Simulation summary

| Crystal | Space group | Theory | Result | experimental value |
|---|---|---|---|---|
| MgSe | R-3m | r²SCAN+rVV10 | calculated band-gap energy 2.90 eV | MgSe (zinc blende, F-43m): band gap 4.05 eV (300 K) |
| In1 Ir4 Sn3 Y2 | P-4m2, No. 115 | r²SCAN | average interband contribution to Im(ε) in the 800–2500 nm range 31 | - |